Formula & Space group & Theory & Result \\
\hline
YAg(SO4)2 & R-3 & r2SCAN with spin–orbit coupling & valence spin splitting 0.00 meV; valence spin splitting coefficient α 0.00 eV Å; conduction spin splitting 0.00 meV; conduction spin splitting coefficient α 0.00 eV Å \\
IrPtCuGa & F-43m & r²SCAN & electrons per atom (filled shells, Ga 4s) 1.2; band centre from the Fermi level (filled shells, Ga 4s) -7.81 eV; electrons per atom (filled shells, Ga 4p) 2.4; band centre from the Fermi level (filled shells, Ga 4p) -4.72 eV \\
Ba5Ru2O10 & P63/mmc & r²SCAN & electron density of states mass 3.8 m_e; effective density of conduction states at 300 K 1.9e+20 per cm³; distance to the next conduction band of its spin 0.00 eV; hole mass 24 m_e; hole density of states mass 14 m_e; effective density of valence states at 300 K 1.2e+21 per cm³ \\
CsK2InAs2 & Ibam & r2SCAN+rVV10 & mean Bader charge (Cs) 0.67 e; mean Bader charge (K) 0.76 e; mean Bader charge (In) 0.62 e; mean Bader charge (As) -1.41 e \\
La4N2BrCl & P-6m2 & r²SCAN & reflectance (450 nm) 8 %; reflectance (550 nm) 54 %; reflectance (633 nm) 61 %; reflectance (650 nm) 62 % \\
LaRhAs2 & Cmcm & r²SCAN & plasma frequency 3.97 eV; rms Fermi velocity 6.38 ×10⁵ m/s; resistivity times mean free path 21.3 ×10⁻¹⁶ Ω m²; lowest plasma frequency 2.27 eV; highest plasma frequency 4.95 eV; resistivity times mean free path along best axis 15.6 ×10⁻¹⁶ Ω m² \\
LaAgZn3 & P63/mmc & r²SCAN & mean Bader charge (La) 1.36 e; mean Bader charge (Ag) -0.47 e; mean Bader charge (Zn) -0.30 e \\
Ba2Mn2O5 & Pbam & r2SCAN+U & distance to the next valence band of its spin 0.00 eV \\
C12H8FeMoN2O4 & P21/m & r2SCAN+rVV10 shifted to the HSE06 gap & refractive index at long wavelengths 2.16; electronic permittivity 4.66; refractive index at 589 nm 1.94; birefringence at long wavelengths 0.451; birefringence at 589 nm 0.817; onset of direct absorption at 1 per μm 1.64 eV \\
KBePaS4 & P21/m & r²SCAN & electron mass (along a) 4.5 m_e; electron mass (along b) 11 m_e \\
Ni5RuZn4 & P4/mmm & r2SCAN with spin–orbit coupling & magnetic anisotropy constant -0.11 MJ/m³; magnetic anisotropy energy -0.026 meV per magnetic atom; spin magnetisation 0.07 T \\
LaCoGe & P4/nmm & r²SCAN & mean Bader basin volume (La) 24.9 Å³; mean Bader basin volume (Co) 14.1 Å³; mean Bader basin volume (Ge) 24.5 Å³ \\
Al(SH)S & Pm & r2SCAN+rVV10 shifted to the HSE06 gap & refractive index at 589 nm (along b) 2.06; refractive index at 589 nm (at 38° from a) 2.09; refractive index at 589 nm (at 38° from c) 2.09 \\
LaCuAu & P-6m2 & r²SCAN & mean Bader charge (La) 1.58 e; mean Bader charge (Cu) -0.37 e; mean Bader charge (Au) -1.21 e \\
Nb14WGa & P4/mmm & r²SCAN & colour CIELAB (L*) 82; colour CIELAB (a*) 4; colour CIELAB (b*) 5; colour CIELAB (C*) 6 \\
C2H12MoN6O4 & P21/m & r2SCAN+rVV10 & electrons per atom (filled shells, N 2p) 4.2; band centre from the valence band top (filled shells, N 2p) -4.74 eV; electrons per atom (filled shells, H 1s) 0.5; band centre from the valence band top (filled shells, H 1s) -7.08 eV \\
C10H8Br2Cl2CuN2 & P21/c & r2SCAN+rVV10 & quadrupole coupling size (Cu) 44.9 MHz; highest NQR line (Cu) 22.5 MHz; field gradient Vzz (Br) 26.1 ×10²¹ V/m²; field gradient's asymmetry (Br) 0.35; quadrupole coupling size (Br) 195 MHz; highest NQR line (Br) 99.3 MHz \\
Cs3IrCl7 & P4/mbm & r2SCAN+rVV10 & mean Bader charge (Cs) 0.88 e; mean Bader charge (Ir) 1.27 e; mean Bader charge (Cl) -0.56 e \\
NaBiHgF6 & P3 & r²SCAN & electron density of states mass 3.1 m_e; effective density of conduction states at 300 K 1.3e+20 per cm³; distance to the next conduction band 2.51 eV; hole mass 2.3 m_e; hole density of states mass 2.1 m_e; effective density of valence states at 300 K 7.9e+19 per cm³ \\
BaNpTiO6 & P-31c & r2SCAN+U & theoretical least direct gap 2.53 eV; theoretical band gap with spin-orbit coupling 2.18 eV \\
Sn5Se6 & C2/m & r2SCAN+rVV10 & plasma frequency 2.75 eV; rms Fermi velocity 4.88 ×10⁵ m/s; resistivity times mean free path 33.8 ×10⁻¹⁶ Ω m²; lowest plasma frequency 2.53 eV; highest plasma frequency 2.92 eV; resistivity times mean free path along best axis 29.9 ×10⁻¹⁶ Ω m² \\
Fe2IrPt & I4/mmm & r²SCAN & states at the Fermi level per eV per atom of its element (Fe 3d) 0.54; states at the Fermi level per eV per atom of its element (Ir 5d) 0.43; states at the Fermi level per eV per atom of its element (Pt 5d) 0.23 \\
Ca2Cu4GaSi3 & P-4m2 & r²SCAN & permittivity at 633 nm (ε1) -5.2; permittivity at 633 nm (ε2) 12 \\
BaMg4In8 & I4/mmm & r²SCAN & mean Bader basin volume (Ba) 29.2 Å³; mean Bader basin volume (Mg) 8.3 Å³; mean Bader basin volume (In) 33.9 Å³ \\
Ca3InSb3 & Pnma & r2SCAN+rVV10 & field gradient Vzz (In) -1.32 ×10²¹ V/m²; field gradient's asymmetry (In) 0.55; quadrupole coupling size (In) 24.6 MHz; highest NQR line (In) 3.99 MHz \\
palladium(II) selenide (PdSe) & P42/m & r²SCAN & states at the Fermi level 0.050 per eV per atom \\
SrIrPdIn2 & P4/nmm & r²SCAN & formation energy -0.53 eV per atom \\
C9H6AuClN3PS3 & P-1 & r2SCAN+rVV10 & energy above hull 363 meV/atom; cohesive energy 4.75 eV/atom; density 2.61 g/cm³; formation energy with spin-orbit coupling 0.072 eV/atom \\
Th7Ir3 & P63mc & r²SCAN & bulk modulus 80 GPa \\
Mn2NiAuN & P4/mmm & r²SCAN & states at the Fermi level 0.40 per eV per atom \\
NbPdB & Cmcm & r²SCAN & volume 12.5 Å³ per atom \\
PdIr2S4 & Pnma & r²SCAN & mean Bader charge (Pd) 0.37 e; mean Bader charge (Ir) 0.60 e; mean Bader charge (S) -0.40 e \\